DFT results

1. bare W(110), surface W atom (bonded to 10 W, and to W of the adsorbate; level with the adsorbate-free surface's top heavy atom) beside the adsorbed product of the step WF5* → WF4* + F* (earlier: WF6 dissociates at its bond to F), coverage 0.88 per nm²: RPBE ΔSCF on r2SCAN+rVV10 geometries (remark: its lab check passed, but had no case like this; the product may have lower forms) W 4f7/2 binding energy (referenced to the Fermi level, calibrated to one measured line) 31.05 eV, W 4f7/2 binding energy shift relative to the substrate peak -0.34 eV